Simulation summary

TiN (Fm-3m), Li on Ti's site / RPBE on r2SCAN geometries (remark: not checked against measurements) / Li impurity formation energy, referenced to bulk Li and bulk Ti 1.11 eV